DFT results

At the LDA level, rhombohedral Y3NO3 (space group No. 166) (remark: doubtful: it includes the strain energy of another functional's geometry) shows an enthalpy of formation of -3.40 eV per atom.
At the LDA level, monoclinic AgCdInSe3 (space group No. 8) (remark: doubtful: it includes the strain energy of another functional's geometry) shows an enthalpy of formation of -0.39 eV per atom.